Q: What does r2SCAN+rVV10 give for dicarbonyl(cyclopentadienyl)cobalt adsorbed on a full inhibitor layer of aniline (bound by aniline → C6H6N* + ½ H2; 5.4 per nm²) on clean copper (111) surface (supercell area of 1.48 nm²)?
A: The nearest-neighbor distance from the molecule's Co to inhibitor H is 3.01 Å, the Co height of the precursor above the pristine layer's top heavy atom is 3.4 Å and the q_Bader of the adsorbed molecule is 0.00 e.